DFT results

Task: estimate the PBEsol on HSE06 geometries result for a lithium–boron defect pair (Li(Al)–B(Al)) in AlN (charge 0, spin 1, about C1 symmetry, nucleus: Al with 4 N at 1.87 to 1.91 Å, 3.03 Å from the atom with the most spin) (remark: the isotropic part lacks core polarization).
Answer: isotropic hyperfine parameter a for ²⁷Al -9.19 MHz and axial part b of the aluminum-27 hyperfine interaction (A∥ = A_iso + 2b) 0.43 MHz

Task: estimate the DD-PBE0 on HSE06 geometries result for a tantalum substitutional on aluminum (Ta(Al)) in corundum (Al2O3) (charge -3, spin 1/2, about C1 symmetry, nucleus: Al with 4 O at 1.80 to 2.12 Å, 2.67 Å from the atom with the most spin) (remark: this charge is never the stable one; the isotropic part lacks core polarization).
Answer: isotropic hyperfine parameter a for ²⁷Al 16.8 MHz and axial part b of the aluminum-27 hyperfine interaction (A∥ = A_iso + 2b) 7.35 MHz